Computed values

Crystal & System & Method & Remark & Vertical transition level for charge -1 to -2 above the VBM of 4H-SiC [eV] & Reorganization energy in the final charge state, q = -1 → -2 [eV] & Vertical transition level for charge -2 to -1 above the VBM of 4H-SiC [eV] & Reorganization energy in the final charge state, q = -2 → -1 [eV] & Configuration-coordinate difference ΔQ between the -1 and -2 charge states [amu^½ Å] \\
\hline
C vacancy near the interface of nitrided SiO2 on the polar faces of 4H-SiC & 3.2 Å into the 4H-SiC from interface 2, the C face, (000-1), of 4H-SiC against nitrided SiO2, at a site bonded to 4 Si & HSE06 & one site in one model; includes a wider rearrangement of the stack; involves a charge that breaks a bond of the interface's own; this method missed its lab check & 3.55 & 0.44 & 2.56 & 0.55 & 1.9 \\